DFT results

crystal & symmetry & system & method & remark & result \\
\hline
a-SiO2 with 4.1 F atoms/nm² & - & etch step (*O)SiF3 + CH3F(g) → *OCH3 + SiF4(g) (CH3F breaking the last Si-O back bond; once the site has reacted with 1 HF), reaction site: Si, initial bonds to F: 1.56, 1.57 and 1.57 Å, to O: 1.61 Å, bond broken: 1.61 Å, cell area: 1.45 nm² & rev-vdW-DF2//r2SCAN+rVV10 & not checked against measurements; a better way to the gas may need less; one patch of a glass that a learned potential made; one site of one small amorphous model; the surface is metastable, as it has a lower form & desorption energy E_des of the volatile product 0.32 eV \\
initially bare diamond(100), with symmetric dimers (2×1), after adsorbing 2.0 F per nm² & - & removal of one surface atom as CF2(g), 1.01 nm² cell & rev-vdW-DF2//r2SCAN+rVV10 & not checked against measurements; an upper bound; its electronic state is in doubt; r2SCAN+rVV10's magnetism here may be an artefact & minimum removal energy over the sites sampled, any ligands coming from the surface 8.34 eV \\
clean surface of InGaZnO4 in the amorphous phase & - & Si atom (bonded to 3 H and N, and to O of the surface) of intact adsorbed trisilylamine, 0.86 nm⁻² coverage & HSE06 ΔSCF on r2SCAN+rVV10 geometries & not checked against measurements; one small patch, and a learned potential made the glass; at best metastable, as a reacted form is lower & shift in Si 2p3/2 binding energy from that of Si bonded to 3 H and N in SiH3(NSi2H6) vapor -0.24 eV \\
single gas-phase pair of neutral H and Cs atoms & - & lowest-energy state found, with respect to the isolated atoms & scalar-relativistic LDA & not checked against measurements & interaction energy at a separation of 1.2 Å 7.367 eV; interaction energy at a separation of 1.3 Å 4.730 eV; interaction energy at a separation of 1.4 Å 2.846 eV; interaction energy at a separation of 1.5 Å 1.468 eV; interaction energy at a separation of 1.6 Å 0.445 eV; interaction energy at a separation of 1.8 Å -0.887 eV \\
aqueous Ge-O scission with OH⁻ as the etching species (Ge(OH)3-OGe(OH)3 cluster for GeO2) & - & plus 3 explicit H2O, etchant conc. 1 M, proceeding associatively & PBE0-D3(BJ)/SMD//B3LYP-D4 & this method missed its lab check; the change with temperature is unreliable & per-bond log10 TST rate (rate in s⁻¹) for 1 M etchant at T = 80 °C 7.2 \\
Pbcn HfO2 & - & pinned to the (001) surface mesh of the polar phase at +1% biaxial strain, own lowest-energy film orientation & PBEsol & not checked against measurements & relative energy (polar Pca2_1 film = 0) 97.1 meV per formula unit \\
the gas-phase reaction Al(N(CH3)2)Br2 → AlHBr2 + CH3NCH2 & - & - & ωB97M-V//PBE0-D3(BJ) & not checked against measurements & reaction enthalpy Δ_rH at T = 298 K 184.3 kJ/mol \\
GaN (P63mc) with Mg on 6.25% of the Ga sites (2.7×10²¹ cm⁻³) & - & periodic array of neutral dopants, at the undoped r2SCAN lattice, no spin-orbit coupling & TASK on r2SCAN geometries & not checked against measurements & p/N_A 1 \\
scandium-doped wurtzite GaN (50% of cation sites) & - & ε = +1% (biaxial), (0001) film, Ga24Sc24N48 SQS supercell, collective wurtzite-to-wurtzite inversion via the layered-hexagonal geometry & r2SCAN & - & ½ΔP on switching, c-axis component 94.9 μC/cm2 \\
HI adsorbed on Al-terminated θ-CuAl2(001) & - & - & optB88-vdW//rev-vdW-DF2 & the same calculation in rev-vdW-DF2 missed its lab check; some starts fell apart, so it may be short-lived & adsorption energy E_ads (negative = bound) -0.36 eV \\
bare Mo(110) & - & reaction Ru(EtCp)2 → C14H17Ru* + H* (by C-H scission; Ru(EtCp)2 = bis(ethylcyclopentadienyl)ruthenium) at a full inhibitor layer of butanethiol (bound by BuSH → C4H9S* + ½ H2; 5.9 per nm²), less one molecule per cell,, 1.54 nm² cell, gas at 10 Pa & transition-state theory on optB88-vdW//r2SCAN+rVV10 & not checked against measurements; an unconfirmed saddle; the inhibitors move aside, over an unknown barrier; with estimated vibrations & Arrhenius parameter E_a for the rate constant from the adsorbed state at 250 °C 1.46 eV; lg(k/s⁻¹) for the reaction starting from the adsorbed state, 250 °C -1.2; log10 of the rate constant of the reverse reaction in s⁻¹ at 250 °C 6.5; log10 of the fraction of impinging molecules that react at 250 °C -12.1 \\
amorphous Si3N4 with 4.3 NH2 and 4.3 NH per nm² & - & reaction [C2F3O2]* + Hf(NMe2)4 → NMe2* + [C2F3O2]Hf(NMe2)3 (Hf(NMe2)4 = tetrakis(dimethylamido)hafnium) at a full inhibitor layer of CF3COOH (bound by CF3COOH + NH2* → C2O2F3* + NH3; 3.4 per nm²), 1.16 nm² cell & ωB97M-V//r2SCAN+rVV10 & not checked against measurements; an unconfirmed saddle; its edge-sharing tetrahedra may be unusually reactive; one patch of a glass that a learned potential made; the slab has a lower form & apparent barrier (transition state vs. separated reactants) 1.76 eV; E_a from the adsorbed state 2.65 eV \\
gas-phase reaction Ti(nBu)Cl3 → TiHCl3 + C4H8 & - & C4H8: 1-butene & PBE0-D3(BJ) & - & transition-state imaginary wavenumber (magnitude) 95 1/cm; R_TS(C-H) for bond breaking 1.977 Å; R_TS(Ti-C) for bond breaking 2.479 Å; length of the incipient Ti-H bond at the first-order saddle point 1.664 Å \\
reaction cyclo[C(C(C)(CH2))CCC(CH2)CHCH]* → cyclo[C(CC)CCC(CH2)CHCH]* + CH2* on Ru(10-15) & - & - & RPBE//rev-vdW-DF2 & - & intrinsic activation energy of the surface step, from the adsorbed reactant 1.41 eV \\
Al5Mo & R-3c & ideal stoichiometry & PBEsol + transition-state theory with r2SCAN vibrations & the same calculation in r2SCAN missed its lab check on diffusion in compounds; a lower path may exist & activation energy for net-transport (non-tracer) diffusion of whole formula units in the basal plane at 300 °C 4.69 eV; log10 D of whole formula units (D in cm²/s, net transport, not tracer) at 100 °C, perpendicular to the c axis -61.1; log10 D of whole formula units (D in cm²/s, net transport, not tracer) at 300 °C, perpendicular to the c axis -38.9; log10 D of whole formula units (D in cm²/s, net transport, not tracer) at 400 °C, perpendicular to the c axis -32.8 \\
the reaction CH3OH* → CH3* + OH* on Si-terminated MnP-type RhSi(011) (axes b < a < c) & - & - & rev-vdW-DF2 & a structure isn't fully relaxed & r(C···O) of the scissile bond in the transition structure 2.17 Å; ν‡ (magnitude of the imaginary frequency, fixed slab) 367 1/cm; Bader charge on the adsorbate in the transition state (net) -0.52 e; zero-point vibrational energy correction to the forward reaction barrier -0.14 eV \\
polar o-phase (Pca21) Hf0.5Zr0.5O2 (101) film with 8 layers of metal ions and vacuum on both sides & - & polar axis c, Hf and Zr in alternate planes, in-plane lattice relaxed, with areas as cut, with 1 × (OH⁻ added on the positive face and H⁺ added on the negative face) per 37 Å² cell & one-shot HSE06 on r2SCAN+rVV10 orbitals and geometries & not checked against measurements; sensitive to the arrangement of H; the k-mesh can miss a band edge & bulk-referenced electron affinity (positive polarization face) 1.24 eV; E_vac − E_CBM(bulk) at the negative polar face 1.29 eV \\
gaseous Ti(SiH3)(OMe)3 & - & name: trimethoxo(silyl)titanium & binary-encounter-Bethe (BEB) theory on Hartree-Fock orbitals with an ωB97M-V threshold & not checked against measurements; Hartree-Fock's electronic state may differ from DFT's & electron-impact ionisation rate coefficient for Maxwellian electrons at kT = 2 eV 4.9e-16 m³/s; electron-impact ionisation rate coefficient for Maxwellian electrons at kT = 3 eV 3.7e-15 m³/s; electron-impact ionisation rate coefficient for Maxwellian electrons at kT = 5 eV 2.4e-14 m³/s; electron-impact ionisation rate coefficient for Maxwellian electrons at kT = 10 eV 1.3e-13 m³/s \\
TiTaN2 & I41/amd & Al migration by the interstitial mechanism, an ordered alloy & RPBE on r2SCAN geometries & not checked against measurements & energy barrier for migration parallel to [100] 0.79 eV; barrier to long-range 3D migration 0.93 eV; solution energy at the highest saddle point, relative to bulk Al 8.44 eV \\
gaseous ZrCl3(OMe) & - & name: trichloro(methoxo)zirconium & ωB97X-D3(BJ) & - & central atom–ligand distance d(Zr–Cl) 2.340 Å; distance between the zirconium and oxygen atoms 1.866 Å; smallest angle subtended at zirconium by two bonded chlorine atoms 110 degrees; widest angle at zirconium between two Zr–Cl bonds 111 degrees; smallest ∠(Cl–Zr–O) 108 degrees; ∠(Cl–Zr–O)_max 109 degrees \\
electron-impact cracking of SeBr(NH2) gas to Se(NH2)⁺ + Br + 2e⁻ & - & - & r2SCAN-D4//ωB97X-D3(BJ) & not checked against measurements & thermochemical threshold E_th(0 K) 10.78 eV \\
adatom-reconstructed clean Si(111)-2×2 & - & neutral Sb atom on Si's site, surface supercell of 1.54 nm² & HSE06-D3(BJ)//r2SCAN+rVV10 & r2SCAN+rVV10 missed its lab check & segregation energy from the sixth atomic layer to an adatom's place (negative if favourable) -1.38 eV; segregation energy from the sixth atomic layer to the top atomic layer (a site that bears an adatom) (negative if favourable) -0.93 eV; segregation energy from the sixth atomic layer to the top atomic layer (a threefold site) (negative if favourable) -1.44 eV; segregation energy from the sixth atomic layer to the second atomic layer, negative if favourable -0.62 eV; energy change on moving the atom from the sixth layer to the third layer -0.26 eV \\
the Pt adatom on Si-terminated I4/mmm Pt2Si(110) & - & ideal cut, lowest-energy termination & r2SCAN + transition-state theory with r2SCAN vibrations & this method missed its lab check on pure metals' adatoms & log10 of the in-plane defect diffusivity perpendicular to [-110] in cm²/s at 300 °C -6.2; log10 of the surface mass-transport diffusivity δD (cm³/s) at 100 °C across [-110], stoichiometric crystal -24.4; log10 of the surface mass-transport diffusivity δD (cm³/s) at 300 °C across [-110], stoichiometric crystal -19.4; log10 of the surface mass-transport diffusivity δD (cm³/s) at 400 °C across [-110], stoichiometric crystal -18.0 \\
SiI2(ads) on Si-terminated MoSi2(112), tetragonal phase & - & - & detailed balance with unit sticking on rev-vdW-DF2 & this method missed its lab check on binding energies; a pose with a barely broken bond is lower; some starts fell apart, so it may be short-lived & log10(k_d/s⁻¹) for desorption at 200 °C -7.2; log10(k_d/s⁻¹) for desorption at 300 °C -3.0; log10(k_d/s⁻¹) for desorption at 400 °C 0.0 \\
bare TiN(100) & - & reaction RuCp2 → C10H9Ru* + H* (by C-H scission, with the H going to the surface's N; RuCp2 = bis(cyclopentadienyl)ruthenium) at a full inhibitor layer of pyridine (bound by pyridine → C5H4N* + ½ H2; 4.5 per nm²), less one molecule per cell,, 1.78 nm² cell, gas at 10 Pa & transition-state theory on r2SCAN+rVV10 & not checked against measurements; a higher saddle may lie on the way; an unconfirmed saddle; other bonds change too; the inhibitors move aside, over an unknown barrier; with estimated vibrations & Arrhenius parameter E_a for the rate constant from the adsorbed state at 250 °C 1.92 eV; log10 of the pre-exponential factor for the reaction from the adsorbed state in s⁻¹ at 250 °C 12.8; lg(k/s⁻¹) for the reaction starting from the adsorbed state, 250 °C -5.7; log10 of the rate constant of the reverse reaction in s⁻¹ at 250 °C 10.6; log10(forward TOF / s⁻¹) at 250 °C, without the back reaction -13.1 \\
amorphous multicomponent oxide with In, Ga and Zn cations in a mole ratio of 2:1:3 & - & O atom (neighbours In at 2.05 Å (which has 3 O), In at 2.14 Å (5 O), In at 2.18 Å (6 O); 3.24 Å from the defect) at an O vacancy (charge +1; the missing O was bonded to 2 In and 2 Zn; nearest metals In at 1.9 Å, Zn at 2.1 Å, In at 2.4 Å, Zn at 2.5 Å and Zn at 3.5 Å) & LAK on r2SCAN geometries & a learned potential made the glass; this form is never the stable one in HSE06 & s-orbital spin population in the atom's PAW sphere 0.004 electrons; on-site p spin magnetisation within the PAW radius 0.058 electrons \\
the gas-phase dissociative electron attachment e⁻ + Hf(GeH3)Cl3 → Hf(GeH3)Cl2⁻ + Cl & - & - & PBE0-D3(BJ)//ωB97X-D3(BJ) & not checked against measurements; a ground state's spin is unsure & thermochemical threshold E_th(0 K) 3.99 eV \\
Sr-substituted m-phase ZrO2 (P21/c) with a Sr cation fraction of 3.12% and a compensating O-vacancy fraction of 1.56% & - & ε_xx = ε_yy = -1% referred to the polar phase's (001) plane, this phase's own lowest-energy orientation, one SQS realization, Zr31SrO63 & HSE06 on r2SCAN+rVV10 geometries & not checked against measurements & energy of the highest filled state with respect to the polar Pca2_1 film's, with the anions as the alignment reference -0.07 eV; lowest unoccupied level relative to that of the polar Pca21 film, aligned at the anions 0.07 eV \\
monoclinic (P21/c) Hf0.5Zr0.5O2 with Y on 6.25% of the cation sites and compensating vacancies on 1.56% of the O sites & - & clamped to the polar phase's (001) plane at -1% biaxial strain, in its own lowest orientation, one quasi-random Hf15Zr15Y2O63 cell & r2SCAN+rVV10 & not checked against measurements & relative energy (polar Pca2_1 film = 0) -15.2 meV per formula unit \\
amorphous multicomponent oxide with In, Ga and Zn cations in a mole ratio of 2:1:1 & - & Zn atom (with a share of the trapped electrons; neighbours O at 1.88, 2.04 and 2.25 Å; nearest metal In at 2.86 Å; 1.59 Å from the defect) at an O vacancy (charge 0; the missing O was bonded to 2 In and 2 Zn; nearest metals Zn at 1.6 Å, In at 1.9 Å, In at 2.2 Å, Zn at 2.4 Å and In at 3.5 Å) & LAK on r2SCAN geometries & such values missed their lab check; a learned potential made the glass; the sign means little, as η is near 1 & ⁶⁷Zn quadrupolar coupling constant C_Q 25.0 MHz; asymmetry η_Q of the quadrupole coupling tensor 0.89 \\
reaction MeCpH* → (MeCp)* + H* on Sc/Si-terminated ScSi(010) (axes c < a < b) & - & MeCpH: 1-methylcyclopentadiene & r2SCAN+rVV10//rev-vdW-DF2 & the same calculation in rev-vdW-DF2 missed its lab check & intrinsic activation energy of the surface step, from the adsorbed reactant 0.25 eV; TS energy vs. gas-phase reactant -1.32 eV \\
gas-phase reaction SiH3(NsBu2) + HF → SiH2F(NsBu2) + H2 & - & - & transition-state theory on ωB97M-V//PBE0-D3(BJ) & not checked against measurements; the barrier from the reactants' complex may be much higher & log10(k_obs/s⁻¹) under pseudo-first-order conditions, 100 Pa co-reactant, 200 °C -9.7; log10(k_obs/s⁻¹) under pseudo-first-order conditions, 100 Pa co-reactant, 300 °C -7.6; log10(k_obs/s⁻¹) under pseudo-first-order conditions, 100 Pa co-reactant, 400 °C -6.1 \\